Calculated properties

Task: estimate the GGA-PBE result for ordered Ge0.4Si0.6 (R3m).
Answer: volume 22 Å³/atom

Task: estimate the PBE+D3(BJ) result for W2Mo2S3Se5 (Pm) (-2.4% biaxial strain in the (001) plane).
Answer: longest distance from W to its first shell of neighbours 2.525 Å and strain normal to the (001) plane 0.910 %

Task: estimate the PET-MAD-S 1.6 (machine-learned potential) result for Tl4C3 (R-3m).
Answer: elastic constant C44 28.61 GPa, Poisson's ratio (Hill average) 0.280, longitudinal speed of sound in a polycrystal 3.339 km/s, transverse speed of sound in a polycrystal 1.845 km/s and elastic Debye temperature 227.5 K

Task: estimate the GGA-PBEsol result for TiNi4As2 (P42/mnm) (under uniaxial strain of -1.5% in the [110] direction).
Answer: lattice constant a 6.827 Å, lattice constant c 3.738 Å, density 8.245 g/cm³, mean distance to the nearest neighbour 2.358 Å, shortest distance from Ni to its first shell of neighbours 2.289 Å and longest distance from Ni to its first shell of neighbours 2.560 Å

Task: estimate the GGA-PBEsol result for AgCuZn2 (P4/mmm).
Answer: density of states within about 0.2 eV of the Fermi level 0.230 states/eV per atom and mean Fermi velocity 12.25 10⁵ m/s

Q: What does GGA-PBEsol give for CuSe (Fm-3m)?
A: The elastic constant C44 is 22.13 GPa, the Poisson's ratio (Hill average) is 0.347, the longitudinal speed of sound in a polycrystal is 4.579 km/s, the transverse speed of sound in a polycrystal is 2.218 km/s and the elastic Debye temperature is 293.8 K.

Task: estimate the DFT-LDA result for Bi (P4/nmm) (at 1.5 GPa) (remark: doubtful).
Answer: density of states within about 0.2 eV of the Fermi level 0.534 states/eV per atom and mean Fermi velocity 14.18 10⁵ m/s

Task: estimate the GGA-PBEsol result for NbW2Mo2 (Fmm2) (ε_biax = -1.5% in the (001) plane).
Answer: longest distance from W to its first shell of neighbours 3.213 Å and strain normal to the (001) plane 1.394 %

Q: What does r2SCAN meta-GGA give for ordered Sn0.4Ge0.6 (Cm) (under biaxial strain of +2.25% in the (001) plane, other dimensions fixed)?
A: The theoretical band gap is 0.0 eV.

Q: What does PET-MAD-S 1.6 (machine-learned potential) give for SrLa (R-3m)?
A: The bulk modulus is 16 GPa.

Q: What does PET-OMat-S (machine-learned potential) give for Mn3Fe3Ga2 (C2/m) (ε_biax = +1.6% in the (010) plane)?
A: The energy relative to the unstrained cell is 2.362 meV/atom and the mean in-plane stress, positive in tension is 1.841 GPa.

Task: estimate the SevenNet-0 (machine-learned potential) result for Sn2GeC (P-4m2) (remark: doubtful: it relaxed to a cell whose proportions differ from the given one's by over 8%).
Answer: shear modulus (Hill average) 19.48 GPa, Young's modulus (Hill average) 53.16 GPa, elastic constant C11 92.53 GPa, elastic constant C12 47.97 GPa, elastic constant C13 54.27 GPa and elastic constant C33 89.98 GPa

Q: What does GGA-PBE give for Ba2Mg3MnCd4 (P4/nmm)?
A: The lattice constant a is 4.737 Å and the lattice constant c is 25.80 Å.

Q: What does r2SCAN meta-GGA give for ZnO (F-43m)?
A: The theoretical band gap is 1.1 eV.
When ZnO (F-43m) is measured, the band gap is 3.27 eV (zinc blende).

Q: What does r2SCAN meta-GGA give for ordered Ta0.5Nb0.5C (P-6m2)?
A: The density of states within about 0.2 eV of the Fermi level is 0.425 states/eV per atom and the mean Fermi velocity is 6.222 10⁵ m/s.

Q: What does rev-vdW-DF2 give for HfSSe (P3m1)?
A: The theoretical smallest direct gap is 1.544 eV.